First-principles data

Br12 Rh1 S2 (space group R-3m) / r²SCAN+rVV10 / net magnetic moment of the monolayer: 1 μB per formula unit / monolayer thickness t (top to bottom atomic plane): 2.92 Å / monolayer strain on release from the crystal: -1.3 % / center-to-center distance between adjacent layers in the bulk: 4.76 Å / shortest interlayer contact distance d_min: 3.11 Å